First-principles data

Calculations on a (1 0 0) slab of MgYSc intermetallic in P4/nmm, no. 129 (6.7 Å thick) with optB88-vdW (remark: doubtful: it includes the strain energy of another functional's geometry) yield a specific surface energy of 1.20 J/m².
Calculations on a (11$\bar{2}$0) slab of RuRhCoAl intermetallic in P3m1, no. 156 (6.8 Å thick) with r2SCAN yield an electron work function of 4.39 eV.
Calculations on a (1 1 0) slab of Ti$_3$Ir intermetallic in Fm$\bar{3}$m, no. 225 (4.4 Å thick) with PET-OMAD-S (machine-learned potential) yield a specific surface energy of 1.96 J/m².
Calculations on the $\mathrm{Bi_{Hf}}$ defect in calcium lanthanum hafnium oxide CaLa$_2$HfO$_6$ in R3, no. 146 (substituted fraction x = 1/4) with r2SCAN (remark: doubtful: two programs disagree under PBEsol) yield a substitution energy E$_{sub}$ of 8.80 eV.
With MACE-MPA-0 (machine-learned potential), we obtain for a neutral Al vacancy (site 1 of 6) in GaAl6N3P4 in R3m (42-atom cell, from the pure elements) a formation energy E$_f$ of 3.88 eV.
Calculations on the $\mathrm{Cl_{Te}}$ defect in scandium iridium telluride Sc$_6$IrTe$_2$ in P31m, no. 157 (substituted fraction x = 1/12) with HSE06 yield an electronic DOS in a window of about ±0.4 eV centered on the Fermi energy of 0.566 states/eV per atom.
Calculations on the V_F^{0} defect in BaSnF6 in Fm-3m (32-atom cell) with r2SCAN yield a mean radial displacement of the defect's first coordination shell (positive outward) of -0.289 Å and a maximum host-atom displacement of 0.340 Å.
With LDA, we obtain for the $\mathrm{Bi_{Si}}$ defect in LaW$_2$Si$_2$C in P4/mmm, no. 123 (substituted fraction x = 1/8) (remark: doubtful: it includes the strain energy of another functional's geometry) a substitution energy E$_{sub}$ of 2.32 eV.